Simulation summary

When interstitial hydrogen in amorphous gallium zinc oxide (Ga:Zn = 1:1) (averaged over sites) is calculated with HISS (remark: a learned potential made the glass; not checked against measurements; in r2SCAN it would probably ionise first at some sites), the lowest E$_m$ for one H jump from metal to metal, charge -1 is 0.85 eV.
We ran HSE06 on H_O (one H on an O site) in amorphous In-Ga-Zn oxide with In:Ga:Zn = 2:3:1 (mean over 3 sites with 1 In + 2 Ga + 1 Zn around the site) (remark: a learned potential made the glass; not checked against measurements; in r2SCAN it would probably ionise first at some sites) and found that its E$_a$,min of the single hop from H on metal to hydroxyl, q = +1 is 1.77 eV and its lowest E$_m$ for one H jump from metal to metal, charge +1 is 0.90 eV.
We ran HISS on an O vacancy that has trapped two H in amorphous In–Ga–Zn oxide of composition In:Ga:Zn = 2:1:3 (averaged over sites) (remark: a learned potential made the glass; not checked against measurements) and found that its lowest E$_m$ for one H jump from metal to metal, charge 0 is 0.65 eV.
When two H trapped at one O vacancy in amorphous Ga–Zn–O with an Ga:Zn cation ratio of 1:5 (averaged over sites) is calculated with HSE06 (remark: a learned potential made the glass; not checked against measurements), the lowest E$_m$ for one H jump from metal to metal, charge 0 is 0.69 eV, the lowest single-hop activation energy E$_a$ for hydroxyl formation by one of two metal-bound H, the other staying on a metal (charge 0) is 1.96 eV and the lowest single-hop energy barrier to association of two cation-bound H atoms into H$_2$ at net charge 0 is 1.88 eV.
When an O vacancy holding two H in amorphous In-Ga oxide (In:Ga = 3:1) (mean over sites) is calculated with HSE06 (remark: a learned potential made the glass; not checked against measurements; in r2SCAN it would probably ionise first at some sites), the lowest E$_m$ for one H jump from metal to metal, charge 0 is 0.79 eV.
We ran HSE06 (relaxed in HSE06) on interstitial H in amorphous InGaZnO4 (mean over sites) (remark: a learned potential made the glass; not checked against measurements) and found that its lowest one-hop O–O proton transfer barrier, q = +1 is 0.69 eV.
When an O vacancy holding one H in amorphous In-Zn oxide (In:Zn = 1:5) (mean over sites) is calculated with HSE06 (remark: a learned potential made the glass; not checked against measurements), the lowest E$_m$ for one H jump from metal to metal, charge +1 is 1.25 eV.
When a single H substituting for one O in amorphous In–Zn oxide of composition In:Zn = 5:1 (average over 3 sites with 3 In around the site) is calculated with HSE06 (remark: a learned potential made the glass; not checked against measurements; in r2SCAN it would probably ionise first at most sites), the lowest E$_m$ for one H jump from metal to metal, charge +1 is 1.23 eV.
We ran HSE06 on H_i defect in amorphous In-Ga-Zn oxide, cation ratio In:Ga:Zn = 3:1:2 (averaged over sites) (remark: a learned potential made the glass; not checked against measurements; only 8 of 28 sites gave a value; in r2SCAN it would probably ionise first at some sites; a larger cell would probably lower r2SCAN's barrier at most sites) and found that its E$_a$,min of the single hop from H on metal to hydroxyl, q = -1 is 1.27 eV.
When interstitial H in amorphous In-Ga-Zn oxide (In:Ga:Zn = 1:1:2) (mean over 9 sites with 1 In + 1 Zn around the site) is calculated with HSE06 (remark: a learned potential made the glass; not checked against measurements; in r2SCAN it would probably ionise first at some sites), the lowest E$_m$ for one H jump from metal to metal, charge -1 is 0.80 eV.
When a single H substituting for one O in amorphous Ga–Zn oxide of composition Ga:Zn = 1:2 (averaged over sites) is calculated with HSE06 (remark: a learned potential made the glass; not checked against measurements), the E$_a$,min of the single hop from H on metal to hydroxyl, q = +1 is 1.34 eV and the lowest E$_m$ for one H jump from metal to metal, charge +1 is 1.84 eV.
We ran HSE06 on H_i defect in amorphous In-Ga-Zn oxide, cation ratio In:Ga:Zn = 1:3:2 (mean of 5 sites, metal coordination of the hydroxyl O: 1 In + 1 Ga) (remark: a learned potential made the glass; not checked against measurements) and found that its lowest one-hop O–O proton transfer barrier, q = +1 is 0.79 eV.